{"compound": "Nb₄SiC₂(1 3 0) surface", "space_group": "#63", "method": "the study of adsorption in BEEF-vdW (on RPBE's structures)", "spread of the adsorption energy of H over BEEF-vdW's ensemble [eV]": 0.07}
{"compound": "delta-Al₃Pd₂(01-11) surface", "space_group": "#164", "system": "slab: large", "method": "the study of adsorption in BEEF-vdW (on RPBE's structures)", "spread of the adsorption energy of H over BEEF-vdW's ensemble [eV]": 0.09, "spread of the adsorption energy of CO over BEEF-vdW's ensemble [eV]": 0.11, "spread of the adsorption energy of H less that of CO over BEEF-vdW's ensemble [eV]": 0.06}
{"compound": "Heusler Au2ZrIn", "space_group": "Fm-3m", "system": "(110) surface", "method": "the study of adsorption in BEEF-vdW (on RPBE's structures)", "spread of the adsorption energy of H over BEEF-vdW's ensemble [eV]": 0.09, "spread of the adsorption energy of CO over BEEF-vdW's ensemble [eV]": 0.13, "spread of the adsorption energy of H less that of CO over BEEF-vdW's ensemble [eV]": 0.16}
{"compound": "beta-strontium disilicide(1 1 2) surface", "method": "the study of adsorption in BEEF-vdW (on RPBE's structures)", "spread of the adsorption energy of H over BEEF-vdW's ensemble [eV]": 0.07, "spread of the adsorption energy of CO over BEEF-vdW's ensemble [eV]": 0.15, "spread of the adsorption energy of H less that of CO over BEEF-vdW's ensemble [eV]": 0.11}
{"compound": "Nb₃AsTe₃(10-10) surface", "space_group": "#176", "method": "the study of adsorption in BEEF-vdW (on RPBE's structures)", "spread of the adsorption energy of H over BEEF-vdW's ensemble [eV]": 0.10, "spread of the adsorption energy of OH over BEEF-vdW's ensemble [eV]": 0.25, "spread of the adsorption energy of H less that of OH over BEEF-vdW's ensemble [eV]": 0.16}
{"compound": "TiHfC₂(10-14) surface", "space_group": "#166", "method": "the study of adsorption in BEEF-vdW (on RPBE's structures)", "spread of the adsorption energy of H over BEEF-vdW's ensemble [eV]": 0.12, "spread of the adsorption energy of OH over BEEF-vdW's ensemble [eV]": 0.33, "spread of the adsorption energy of H less that of OH over BEEF-vdW's ensemble [eV]": 0.39}
{"compound": "ZnNaGe(0 1 1) surface", "space_group": "#44", "method": "the study of adsorption in BEEF-vdW (on RPBE's structures)", "spread of the adsorption energy of H over BEEF-vdW's ensemble [eV]": 0.09, "spread of the adsorption energy of CO over BEEF-vdW's ensemble [eV]": 0.12, "spread of the adsorption energy of H less that of CO over BEEF-vdW's ensemble [eV]": 0.12}
{"compound": "monoclinic Nb₆C₅(1 3 1) surface", "method": "the study of adsorption in BEEF-vdW (on RPBE's structures)", "spread of the adsorption energy of H over BEEF-vdW's ensemble [eV]": 0.09}
{"compound": "Ir₄Sc₅Si₁₀(1 1 0) surface", "space_group": "#127", "method": "the study of adsorption in BEEF-vdW (on RPBE's structures)", "spread of the adsorption energy of H over BEEF-vdW's ensemble [eV]": 0.09, "spread of the adsorption energy of CO over BEEF-vdW's ensemble [eV]": 0.20, "spread of the adsorption energy of H less that of CO over BEEF-vdW's ensemble [eV]": 0.18}
{"compound": "B1 zirconium(IV) carbide(1 0 0) surface", "method": "the study of adsorption in BEEF-vdW (on RPBE's structures)", "spread of the adsorption energy of H over BEEF-vdW's ensemble [eV]": 0.11}
{"compound": "V₃CAs(1 3 0) surface", "space_group": "#63", "method": "the study of adsorption in BEEF-vdW (on RPBE's structures)", "spread of the adsorption energy of H over BEEF-vdW's ensemble [eV]": 0.07}
{"compound": "trinickel silicide(1 1 1) surface", "space_group": "#221", "method": "the study of adsorption in BEEF-vdW (on RPBE's structures)", "spread of the adsorption energy of H over BEEF-vdW's ensemble [eV]": 0.09, "spread of the adsorption energy of S over BEEF-vdW's ensemble [eV]": 0.18, "spread of the adsorption energy of H less that of S over BEEF-vdW's ensemble [eV]": 0.11}
{"compound": "Ti₃HfN(0 1 0) surface", "space_group": "#31", "method": "the study of adsorption in BEEF-vdW (on RPBE's structures)", "spread of the adsorption energy of H over BEEF-vdW's ensemble [eV]": 0.09}
{"compound": "Bi₁₂Au₄Ba(1 0 0) surface", "space_group": "#204", "method": "the study of adsorption in BEEF-vdW (on RPBE's structures)", "spread of the adsorption energy of H over BEEF-vdW's ensemble [eV]": 0.12, "spread of the adsorption energy of CO over BEEF-vdW's ensemble [eV]": 0.14, "spread of the adsorption energy of H less that of CO over BEEF-vdW's ensemble [eV]": 0.06}
{"compound": "Ti₃Ge₂(2 1 1) surface", "space_group": "#127", "method": "the study of adsorption in BEEF-vdW (on RPBE's structures)", "spread of the adsorption energy of H over BEEF-vdW's ensemble [eV]": 0.07}
{"compound": "FeLaSi(0 0 1) surface", "space_group": "#129", "system": "slab: large", "method": "the study of adsorption in BEEF-vdW (on RPBE's structures)", "spread of the adsorption energy of H over BEEF-vdW's ensemble [eV]": 0.07, "spread of the adsorption energy of S over BEEF-vdW's ensemble [eV]": 0.19, "spread of the adsorption energy of H less that of S over BEEF-vdW's ensemble [eV]": 0.17}